[DFT-HSE06] SrSc4Zn5, (110) film, about 7 Å thick (on the ordered crystal's own axes): calculated energy gap = 0.00 eV
[MS0] magnesium tin zinc oxide MgSn4ZnO6 (Cm, #8): calculated energy gap = 0.85 eV
[r2SCAN+SOC] La3P2S (P-3m1, #164), (11-20) facet, slab thickness = 8.4 Å: calculated energy gap = 0.00 eV
[DFT-HSE06] titanium tungsten aluminum carbide Ti3WAl2C2 (P3m1, #156): calculated energy gap = 0.00 eV
[HISS] BaPb3, (0001) film, about 14 Å thick, with Sn for the outermost Pb: calculated energy gap = 0.00 eV
[DFT-HSE06] Cs2CeCl6 (cesium hexachlorocerate(IV)) (P-3m1, #164), (0001) facet, slab thickness = 12.0 Å: calculated energy gap = 3.46 eV
[N12-SX] Ba2PSbSn (P21/m, #11), (100) facet, slab thickness = 22.1 Å: calculated energy gap = 0.51 eV
[DFT-HSE06] ScAu2Zn intermetallic (Fm-3m, #225), (110) facet, slab thickness = 6.9 Å: calculated energy gap = 0.00 eV
[DFT-HSE06] HfZr2Ag intermetallic (P4/mmm, #123), (110) facet, slab thickness = 8.9 Å: calculated energy gap = 0.00 eV
[vdW-DF2] strontium gold nitride Sr2AuN (R-3m, #166): calculated energy gap = 0.57 eV
[DFT (LDA)] ruthenium iridium silicide Ru2IrSi3 (P4/mmm, #123): calculated energy gap = 0.00 eV
[DFT (LDA)] Heusler GaNi2Sc, (110) facet, slab thickness = 10.5 Å: calculated energy gap = 0.00 eV
[N12] zirconium tantalum germanide Zr2TaGe2 (P4/mbm, #127), (100) facet, slab thickness = 10.4 Å: calculated energy gap = 0.00 eV
[DFT-HSE06] AuCuGa2O4 (P-6m2): calculated energy gap = 1.45 eV
[HSEsol+SOC] TiIn2 intermetallic (Cmmm, #65): calculated energy gap = 0.00 eV
[r2SCAN+SOC] GaPSbSr2 (P21/m, #11), (100) facet, slab thickness = 7.0 Å: calculated energy gap = 0.00 eV